Relaxed structures from a DFT study of interstitial O near the interface of Al2O3 on cation-terminated In0.5Ga0.5As(001)

They can include metastable forms and reference structures, such as a clean host or a free molecule. Learned potentials proposed many of the starting structures, and made any amorphous part.

A periodic cell (Al116As96Ga56H4In56O197, charge +1, net moment 1 μB), relaxed in HSE06:
525
Lattice="11.849 11.7451 0 -11.849 11.7451 0 0.4268 0.5867 31.418" pbc="T T T"
In -5.328 5.632 0.015
In -5.384 17.313 -0.002
Ga -2.737 3.171 0.077
O -4.005 10.566 0.114
In 0.502 11.837 0.077
Ga -2.782 14.839 0.07
Ga 2.681 3.38 0.239
O 8.061 10.555 0.243
Ga 2.644 15.071 0.233
In -0.409 18.213 0.227
In -0.414 6.614 0.262
In -5.725 11.779 0.446
In 6.215 11.747 0.531
Ga 8.869 8.992 0.848
Ga -8.917 9.148 0.817
Ga -2.896 9.259 0.824
Ga 2.93 9.153 0.854
As 4.377 4.75 1.542
As 4.366 16.52 1.504
As 7.586 13.644 1.646
As -1.598 4.741 1.663
As -4.224 13.527 1.654
As -1.616 16.404 1.666
As 1.565 19.145 1.732
As 1.696 1.719 1.824
As -4.329 7.456 1.751
As 1.543 7.474 1.838
As 1.69 13.412 1.825
As -4.439 19.079 1.808
As -1.315 10.767 1.864
As 10.577 11.378 1.874
As -7.435 10.613 2.004
As 4.437 10.621 2.023
O -1.637 21.373 2.082
In 0.038 3.261 3.121
In 0.037 14.929 3.13
In -5.96 14.964 3.076
In 5.863 15.066 3.094
Ga 3.095 6.101 3.212
Ga -2.839 12.089 3.224
Ga 3.098 17.822 3.202
Ga -2.972 6.09 3.266
In -5.858 8.953 3.282
In 5.978 8.966 3.32
In 0.07 9.122 3.31
Ga 8.863 12.338 3.341
Ga -2.999 17.728 3.269
In 0.028 20.561 3.3
Ga -8.884 12.07 3.369
Ga 3.01 12.1 3.408
As 1.684 4.641 4.646
As -4.229 10.525 4.628
As 7.647 10.547 4.618
As 1.673 16.363 4.63
As -4.354 4.65 4.702
As -1.552 7.587 4.685
As -10.325 10.518 4.668
As -7.431 13.509 4.716
As -1.55 13.561 4.719
As 4.459 13.555 4.73
As -4.37 16.304 4.713
As -1.625 19.217 4.746
As 4.306 19.355 4.726
As -1.558 1.952 4.776
As 4.336 7.591 4.765
As 1.683 10.541 4.789
In -0.014 0.315 6.139
In 0.091 6.141 6.125
In -5.837 11.973 6.126
In 6.039 12.002 6.136
Ga 3.022 3.206 6.171
In 5.971 6.111 6.18
In -5.899 6.159 6.175
Ga -8.917 9.089 6.175
Ga -2.901 9.077 6.152
Ga 8.948 9.082 6.167
In 0.039 12.046 6.165
Ga -2.944 14.93 6.209
Ga 3.026 14.965 6.18
In 0.085 17.808 6.159
Ga -2.956 3.303 6.256
Ga 3.022 9.089 6.252
As 1.634 1.735 7.611
As -4.29 7.635 7.625
As 7.564 7.617 7.621
As -7.493 10.553 7.594
As -1.544 10.55 7.62
As 4.428 10.571 7.642
As 10.297 10.558 7.626
As 1.657 13.492 7.635
As -1.547 16.396 7.643
As 4.375 16.433 7.648
As 1.618 19.337 7.638
As -1.527 4.738 7.655
As 4.374 4.664 7.651
As 1.644 7.6 7.657
As -4.288 13.438 7.655
As 7.577 13.483 7.658
In 0.046 3.209 9.098
Ga 3.02 6.135 9.112
Ga -2.901 6.192 9.11
In -5.905 9.09 9.091
In 0.037 9.084 9.1
In 5.982 9.078 9.121
Ga -8.841 12.021 9.087
Ga -2.903 11.991 9.12
Ga 3.033 12.03 9.102
Ga 8.945 12.015 9.124
In -5.869 14.941 9.109
In 0.052 14.936 9.123
In 5.976 14.965 9.113
Ga -2.894 17.899 9.089
Ga 3.013 17.891 9.108
In 0.029 20.823 9.097
As -10.221 10.553 10.546
As 1.641 10.557 10.547
As -4.258 4.704 10.557
As 1.632 4.694 10.565
As -1.531 7.617 10.595
As 4.4 7.581 10.576
As -4.284 10.526 10.57
As 7.587 10.535 10.582
As -7.475 13.485 10.564
As -1.531 13.458 10.589
As 4.387 13.5 10.576
As 10.324 13.477 10.583
As -4.26 16.434 10.552
As 1.632 16.447 10.567
As -1.535 19.342 10.581
As 4.391 19.333 10.574
Ga -2.883 3.242 12.022
Ga 3.004 3.23 12.007
Ga 8.939 9.047 12.047
Ga -2.923 9.054 12.048
Ga 2.986 9.051 11.981
In -5.832 12.052 12.024
In 6.025 12.056 12.028
Ga -2.883 14.978 12.021
Ga 3.007 14.985 12.011
Ga 2.979 20.798 11.982
In 6.026 6.148 12.074
In 0.069 6.154 12.084
In 0.07 12.002 12.077
In 11.913 12.007 12.073
In 0.068 17.9 12.087
In 6.021 17.903 12.074
As -7.475 10.519 13.365
As 4.38 10.521 13.363
As 1.63 1.818 13.491
As -1.507 4.658 13.546
As 4.396 4.663 13.484
As -1.556 10.502 13.502
As 10.298 10.5 13.503
As -4.249 13.555 13.488
As 1.634 13.565 13.489
As 7.605 13.559 13.491
As -1.506 16.399 13.544
As 4.398 16.415 13.489
As -4.222 7.588 13.585
As 1.646 7.648 13.551
As -4.218 19.33 13.581
As 1.644 19.394 13.555
Ga -8.794 12.025 14.771
Ga 3.06 12.027 14.769
Ga 3.039 6.127 14.943
In -5.882 9.151 14.891
In 5.973 9.151 14.888
Ga 8.971 12.049 14.904
Ga -2.878 12.05 14.902
Ga 3.04 17.876 14.947
In -5.895 14.952 14.999
In 5.958 14.955 15.002
In 0.067 3.236 15.096
Ga -2.843 6.074 15.08
In -0.057 9.008 15.054
In 0.072 14.98 15.094
Ga -2.841 17.817 15.077
In -0.054 20.756 15.06
As -10.269 10.713 16.226
As 1.581 10.712 16.218
As -4.413 10.77 16.311
As 7.438 10.77 16.314
As -7.342 13.228 16.334
As 4.511 13.229 16.337
As 4.494 7.577 16.374
As 4.493 19.323 16.381
As 1.751 4.71 16.493
As -1.487 13.357 16.487
As 10.357 13.358 16.492
As -4.225 16.294 16.525
As 7.625 16.294 16.532
As 1.756 16.453 16.494
As -1.464 7.451 16.677
As -1.464 19.195 16.677
Ga 2.893 9.065 17.407
Ga 2.891 20.809 17.413
Ga -3.097 9.117 17.495
Ga 8.754 9.117 17.498
Ga -8.776 14.662 17.636
Ga 3.081 14.663 17.643
In -5.444 6.456 17.802
In 6.407 6.459 17.793
In 0.405 0.518 18.014
In 0.413 12.264 18.01
Ga -2.985 14.581 18.005
Ga 8.858 14.577 18.016
O 1.532 8.009 18.158
O 1.531 19.75 18.165
In 0.492 6.203 18.308
In -5.754 12.146 18.285
In 6.094 12.146 18.29
In 0.492 17.944 18.304
O -4.472 8.168 18.39
O 7.378 8.167 18.391
O 1.623 2.134 18.589
O 1.63 13.877 18.59
O -3.993 13.245 18.927
O 7.847 13.246 18.943
O -7.503 15.084 18.945
H -2.225 3.726 19.032
O 4.35 15.082 18.957
H -2.22 15.476 19.022
O -9.009 10.02 19.093
O 2.84 10.028 19.085
O -3.08 10.162 19.117
O 8.77 10.16 19.123
O 3.393 6.024 19.51
O 3.4 17.77 19.523
Al 1.379 8.996 19.589
O -7.486 12.453 19.596
O 4.369 12.454 19.61
Al 1.383 20.73 19.601
O -6.094 10.266 19.676
O 5.754 10.263 19.676
O 0.741 4.636 19.765
Al 4.599 4.842 19.789
Al -4.609 9.302 19.758
Al 7.241 9.301 19.761
O -0.314 9.352 19.844
O 0.748 16.377 19.761
Al 4.603 16.585 19.802
O -5.763 17.583 19.782
O 6.092 17.577 19.792
O -0.176 11.775 19.931
O 11.654 11.782 19.932
O -0.307 21.099 19.86
Al 1.177 2.971 20.076
Al -1.633 10.646 20.121
Al 10.214 10.642 20.131
Al -7.781 10.795 20.142
Al 4.068 10.795 20.144
Al 1.184 14.713 20.076
O -0.036 6.968 20.463
O -0.027 18.712 20.468
Al -7.441 14.001 20.573
Al 4.407 13.997 20.591
Al -3.8 13.23 20.747
O -0.354 2.51 20.824
Al 8.038 13.227 20.765
O -0.343 14.25 20.829
O 2.3 8.327 20.942
O -5.539 13.961 20.896
O 6.305 13.961 20.923
Al 3.127 6.817 20.99
Al 3.134 18.558 21.007
O 2.306 20.066 20.955
O 2.631 2.942 21.087
O -2.239 12.242 21.108
O 9.599 12.238 21.124
O 2.632 14.682 21.094
Al 0.483 5.525 21.248
O -4.622 8.214 21.192
O 7.228 8.213 21.196
Al 0.497 17.266 21.243
Al 6.232 6.716 21.349
Al -0.807 8.351 21.333
Al -0.802 20.093 21.342
Al -5.613 6.713 21.358
O -2.225 9.546 21.403
O -7.06 15.775 21.373
O 4.783 15.774 21.388
O -2.225 21.281 21.409
O -3.239 14.847 21.498
O 8.6 14.847 21.512
Al -0.381 12.587 21.614
Al 11.452 12.594 21.621
O -8.624 10.629 21.794
O 3.226 10.628 21.793
Al -1.519 3.292 21.945
O -4.461 11.946 21.924
O 7.38 11.943 21.947
Al -1.512 15.03 21.948
Al -5.1 15.44 21.901
Al 6.751 15.44 21.928
O 2.151 5.672 21.988
O 4.585 6.934 21.974
O 2.157 17.405 21.995
O 4.591 18.667 21.989
O -0.862 4.918 22.236
O -7.502 12.948 22.164
O 4.341 12.948 22.19
O -0.847 16.656 22.228
O -4.874 17.19 22.344
Al 3.103 4.093 22.428
O -10.568 12.675 22.377
O 1.288 12.676 22.392
Al 3.108 15.831 22.437
O 6.962 17.192 22.367
O -1.917 7.402 22.462
Al -3.317 8.561 22.486
O 0.379 9.053 22.517
Al 2.194 9.257 22.456
O -1.913 19.138 22.472
Al -3.316 20.3 22.494
O 0.381 20.79 22.531
Al 2.199 20.997 22.47
Al -5.823 12.849 22.603
Al 6.02 12.846 22.631
Al -2.823 11.502 22.795
Al 9.02 11.498 22.811
Al -8.94 12.121 22.802
Al 2.908 12.105 22.829
O -0.938 11.446 23.007
O 10.907 11.439 23.016
O -0.806 2.327 23.253
O -0.798 14.083 23.268
O -5.281 14.45 23.35
O 6.564 14.447 23.379
Al -1.546 6.045 23.49
Al -1.517 17.776 23.482
O 1.641 3.754 23.598
O 2.923 8.11 23.617
O 1.657 15.49 23.616
O 2.931 19.842 23.627
O 4.191 4.769 23.683
O -3.256 9.974 23.655
O 8.596 9.964 23.666
O 4.202 16.493 23.708
Al 1.07 2.068 23.774
Al 3.844 6.573 23.781
O -4.2 7.704 23.83
Al -0.001 10.23 23.799
Al 1.073 13.811 23.79
Al 3.866 18.305 23.809
O -4.208 19.438 23.835
Al 0.001 21.972 23.81
O -2.957 12.908 23.952
O 8.885 12.903 23.971
Al -4.507 17.732 24.024
Al -4.571 6.014 24.059
O 1.832 10.336 24.052
O 1.833 22.071 24.063
O -2.845 16.926 24.24
O -2.875 5.203 24.253
O -9.014 13.039 24.343
O -0.064 6.372 24.429
O -5.635 12.221 24.377
O 6.213 12.217 24.407
O 2.836 13.008 24.38
O -0.05 18.104 24.437
Al -4.464 13.527 24.582
Al 7.382 13.523 24.613
Al 1.217 5.121 24.706
O 5.306 6.817 24.732
Al 1.236 16.857 24.726
O 5.35 18.577 24.715
Al -1.499 13.439 24.913
Al 10.351 13.438 24.909
Al 8.22 8.949 25.098
Al -3.629 8.956 25.083
Al 2.441 8.983 25.077
Al 2.443 20.719 25.083
O 0.279 1.463 25.226
O 2.663 5.953 25.232
O -0.784 9.572 25.226
O 0.282 13.221 25.247
Al 5.082 16.338 25.239
Al -6.771 16.445 25.224
O 6.831 16.524 25.248
O -5.008 16.551 25.234
O -0.777 21.311 25.242
O 2.68 17.688 25.251
O -5.451 9.565 25.4
O 6.406 9.559 25.405
O -2.332 7.584 25.543
O -2.335 19.327 25.547
Al -3.278 4.153 25.709
Al -0.409 7.784 25.687
Al -3.277 15.898 25.715
Al -0.405 19.518 25.69
O -1.574 3.372 25.782
O -1.577 15.113 25.802
Al -6.404 8.172 25.884
Al 5.438 8.171 25.879
Al -5.724 11.247 25.857
Al 6.134 11.236 25.887
Al -8.11 13.239 25.856
Al 3.74 13.173 25.9
O -7.192 14.811 25.949
O -3.977 14.274 26.042
O 4.675 14.734 25.982
O 7.881 14.269 26.075
O 1.285 8.329 26.199
O 3.767 8.767 26.197
O 1.289 20.053 26.203
O 3.771 20.506 26.2
O 1.067 4.33 26.294
O -2.06 12.261 26.292
O 9.799 12.258 26.304
O 1.082 16.053 26.31
O -7.224 11.849 26.542
O 4.632 11.795 26.58
O -3.212 9.713 26.679
O 8.641 9.715 26.699
Al -1.522 10.517 26.684
Al 10.337 10.517 26.699
Al 0.781 1.068 26.827
Al 0.791 12.797 26.841
O 4.565 5.395 26.889
O 4.579 17.079 26.886
Al 2.652 5.134 26.986
O -0.674 6.59 27.04
Al -2.437 6.666 27.04
Al 2.676 16.839 27.012
O -0.679 18.32 27.037
Al -2.443 18.414 27.045
Al -0.39 3.689 27.077
O -5.235 7.47 27.069
O 6.599 7.505 27.09
O 0.285 11.184 27.054
O 2.447 13.209 27.149
O -9.412 13.258 27.097
Al -0.38 15.401 27.085
O 0.295 22.939 27.06
O -4.86 12.066 27.218
O 7.004 12.06 27.248
O -3.088 5.056 27.251
O -3.115 16.816 27.251
Al 8.512 13.037 27.391
Al -3.355 13.054 27.374
Al 2.644 8.114 27.575
Al 2.645 19.833 27.572
Al -6.964 15.45 27.707
Al 4.908 15.385 27.742
O -0.243 2.097 27.866
O -0.248 13.811 27.884
O 1.961 6.475 27.964
Al -4.175 8.846 28.013
Al 7.668 8.874 28.041
O 1.969 18.188 27.968
Al 5.62 6.364 28.116
Al 5.641 18.065 28.099
O 3.136 3.843 28.178
O -0.988 9.464 28.2
O 3.157 15.541 28.206
O -0.981 21.227 28.233
Al -6.403 12.164 28.337
Al 0.302 6.238 28.426
O 4.199 7.587 28.401
O -5.743 9.691 28.438
Al 5.496 12.087 28.411
Al 0.308 17.939 28.41
O 4.208 19.295 28.377
O -2.949 7.475 28.455
O 6.092 9.739 28.463
O 4.978 13.828 28.513
O -6.903 13.885 28.459
O -3.1 14.442 28.52
O 8.84 14.428 28.543
O -5.577 16.4 28.475
O 6.307 16.355 28.463
O -2.951 19.236 28.454
Al 0.411 10.408 28.597
Al 0.422 22.179 28.61
O -0.068 4.53 28.669
O 2.008 9.54 28.673
Al -8.727 13.749 28.71
Al -3.842 15.992 28.707
Al 8.048 15.976 28.711
O -0.068 16.237 28.675
O 2.014 21.281 28.658
O -2.585 12.09 28.849
Al 3.138 13.691 28.776
O 9.306 12.082 28.875
O -8.111 11.941 29.134
O 3.784 11.899 29.189
Al -1.203 13.104 29.238
Al 10.634 13.183 29.231
Al -6.616 8.545 29.404
Al -1.826 8.487 29.442
Al 5.225 8.579 29.427
Al -1.807 20.206 29.445
O -3.366 9.525 29.488
O 8.484 9.511 29.549
O -0.351 18.924 29.644
O -5.648 7.088 29.739
O -0.359 7.213 29.669
Al -8.762 10.479 29.718
O -0.036 11.748 29.723
O -0.013 23.547 29.718
O 6.202 7.125 29.751
Al 3.062 10.473 29.765
Al -3.772 11.17 29.763
O -5.328 12.04 29.823
O 1.766 2.202 29.871
Al 8.203 11.17 29.873
O 6.626 11.995 29.916
O 1.756 13.877 29.928
Al 0.663 3.593 30.004
Al 0.648 15.265 30.006
O -3.517 4.764 30.433
O -3.547 16.49 30.441
O -0.922 2.723 30.56
O -7.633 9.374 30.554
O 4.203 9.37 30.592
O -0.951 14.407 30.551
H -7.711 15.034 30.693
H 4.13 15.037 30.683
O 1.502 4.692 31.067
O 1.463 16.401 31.065
O -1.408 8.78 31.179
O -9.668 10.773 31.205
O 2.167 10.768 31.248
O -1.399 20.436 31.188
In -10.753 12.526 31.368
